compound; symmetry; system; functional; remark; phonon frequency (below which 50% of the heat is carried) [THz]; phonon mean free path (below which 50% of the heat is carried) [nm]
α-Al₂O₃; -; nickel interstitial, defect charge +2, spin moment 2 μ_B, concentration 1·10²⁰ cm⁻³, RTA solution at T = 300 K, neglecting scattering by free electrons and holes; r2SCAN + T-matrix and Boltzmann transport; "this method missed its lab check on dopants that give free carriers; the defect's scattering is probably a little low; leaves out scattering by the defect's spin or reorientation"; 3.9; 64
cubic BAs; No. 216; nitrogen interstitial, defect charge -1, conc. 1E20 cm-3, temp. 300 K, relaxation-time approx., w/o free-carrier scattering; r2SCAN + T-matrix and Boltzmann transport; "this method missed its lab check on dopants that give free carriers; rough, as an atom is too loosely held to be harmonic"; 3.7; 280
c-BP; -; substitutional silicon on the phosphorus site, defect charge -1, conc. 1E20 cm-3, temp. 300 K, relaxation-time approx., w/o free-carrier scattering; r2SCAN + T-matrix and Boltzmann transport; "this method missed its lab check on dopants that give free carriers; the change in the bonds probably reaches beyond the atoms calculated"; 5.3; 620
cubic diamond (C); -; substitutional selenium, 1e20 neutral defects per cm³ at 300 K, in the relaxation time approximation; r2SCAN + T-matrix and Boltzmann transport; this method missed its lab check; 9.6; 98
diamond-cubic Ge; Fd-3m; interstitial Si, neutral, 1e20 defects/cm³, 300 K, relaxation-time approximation; HSE06 (partly with r2SCAN force constants) + T-matrix and Boltzmann transport; "the same calculation in r2SCAN missed its lab check; from a small supercell, whose images affect the defect strongly"; 0.93; 1200
monoclinic Ga₂O₃; -; copper interstitial, defect charge +1, conc. 1E20 cm-3, temp. 300 K, relaxation-time approx., w/o free-carrier scattering; r2SCAN + T-matrix and Boltzmann transport; "this method missed its lab check on dopants that give free carriers; the defect's scattering is probably a little low"; 2.1; 77
4H-SiC; P63mc; Li on Si's site, 4H polytype, quasi-cubic (k) Si site, charge -3, no free-carrier scattering, 1e20 defects/cm³, 300 K, relaxation-time approximation; HSE06 (partly with r2SCAN force constants) + T-matrix and Boltzmann transport; "the same calculation in r2SCAN missed its lab check on dopants that give free carriers; the defect's scattering is probably a little low"; 3.9; 940
w-AlN; -; substitutional manganese on the aluminum site, RTA at 300 K, 1×10^20 uncharged defects per cm³, each with 4 unpaired electrons; PBEsol (partly with r2SCAN force constants) + T-matrix and Boltzmann transport; "the same calculation in r2SCAN missed its lab check; leaves out scattering by the defect's spin or reorientation; sensitive to a small gap between the defect's levels"; 4.1; 96
c-Si; -; substitutional yttrium, defect charge -1, Y in a relaxed off-site position, scattering by free carriers excluded, 1e20 defects per cm³, at 300 K within the RTA; PBEsol (partly with r2SCAN force constants) + T-matrix and Boltzmann transport; "the same calculation in r2SCAN missed its lab check on dopants that give free carriers; from a small supercell, whose images affect the defect strongly; rough, as it relaxed to another structure than r2SCAN's; that move may be an artifact of one k-point; rough, as its distortion may be an artifact of one k-point"; 0.97; 2000
zinc-blende GaP; No. 216; substitutional carbon on the gallium site, defect charge +1, conc. 1E20 cm-3, temp. 300 K, relaxation-time approx., w/o free-carrier scattering; r2SCAN + T-matrix and Boltzmann transport; "this method missed its lab check on dopants that give free carriers; the defect's scattering is probably a little low"; 1.8; 650
MgO; No. 225; lithium interstitial, defect charge +1, conc. 1E20 cm-3, temp. 300 K, relaxation-time approx., w/o free-carrier scattering; PBEsol (partly with r2SCAN force constants) + T-matrix and Boltzmann transport; "the same calculation in r2SCAN missed its lab check on dopants that give free carriers; the defect's scattering is probably a little low"; 5.5; 34
c-BN; -; sodium interstitial, defect charge +1, conc. 1E20 cm-3, temp. 300 K, relaxation-time approx., w/o free-carrier scattering; PBEsol (partly with r2SCAN force constants) + T-matrix and Boltzmann transport; "the same calculation in r2SCAN missed its lab check on dopants that give free carriers; the defect's scattering is probably a little low"; 5.2; 780
cubic GaAs; -; substitutional phosphorus on the gallium site, 1e20 neutral defects per cm³ at 300 K, in the relaxation time approximation; r2SCAN + T-matrix and Boltzmann transport; this method missed its lab check; 2.5; 56
rutile SnO2; P42/mnm; H on O's site, charge +1, no free-carrier scattering, 1e20 defects/cm³, 300 K, relaxation-time approximation; r2SCAN + T-matrix and Boltzmann transport; "this method missed its lab check on dopants that give free carriers; the defect's scattering is probably a little low; rough, as a distortion around the defect is nearly unstable"; 3.3; 38
wurtzite GaN; No. 186; substitutional selenium on the nitrogen site, defect charge +1, conc. 1E20 cm-3, temp. 300 K, relaxation-time approx., w/o free-carrier scattering; r2SCAN + T-matrix and Boltzmann transport; "this method missed its lab check on dopants that give free carriers; the defect's scattering is probably a little low"; 2.1; 720
ZnInGaO₄; No. 160; substitutional yttrium on the indium site, single-mode relaxation time approximation, ordered lattice, neutral defects, n_def = 1e20 cm⁻³, T = 300 K; PBEsol (partly with r2SCAN force constants) + T-matrix and Boltzmann transport; "the same calculation in r2SCAN missed its lab check; the real, disordered material conducts heat much less well"; 1.7; 170
zinc-blende GeSi; F-43m; interstitial Ni, ordered model, neutral, 1e20 defects/cm³, 300 K, relaxation-time approximation; r2SCAN + T-matrix and Boltzmann transport; "this method missed its lab check; the real, disordered material conducts heat much less well; rough, as an atom is too loosely held to be harmonic"; 1.5; 600
zinc-blende InP; -; substitutional tungsten on the indium site, defect charge +1, spin moment 2 μ_B, concentration 1·10²⁰ cm⁻³, RTA solution at T = 300 K, neglecting scattering by free electrons and holes; HSE06 (partly with r2SCAN force constants) + T-matrix and Boltzmann transport; "the same calculation in r2SCAN missed its lab check on dopants that give free carriers; the defect's scattering is probably a little low; leaves out scattering by the defect's spin or reorientation"; 1.4; 490
wurtzite BeO; -; substitutional hafnium on the beryllium site, defect charge +2, conc. 1E20 cm-3, temp. 300 K, relaxation-time approx., w/o free-carrier scattering; PBEsol (partly with r2SCAN force constants) + T-matrix and Boltzmann transport; "the same calculation in r2SCAN missed its lab check on dopants that give free carriers; the defect's scattering is probably a little low; rough, as a distortion around the defect is nearly unstable"; 11; 35
zinc-blende AlAs; F-43m; C on Al's site, charge +1, no free-carrier scattering, 1e20 defects/cm³, 300 K, relaxation-time approximation; r2SCAN + T-matrix and Boltzmann transport; "this method missed its lab check on dopants that give free carriers; the defect's scattering is probably a little low"; 1.8; 450